Calculated properties

According to HSE06, monoclinic V8Mo4Cr in C2/m, monoclinic has a density of states within about 0.4 eV of the Fermi level of 0.845 states/eV per atom.
According to WC, the (010) surface of FePdSb4 in P21/c (9.5 Å film) (remark: doubtful: the cells may differ in a second way, such as a distortion that only some of them made, so their differences needn't come from the stated change) has a work function of 4.30 eV.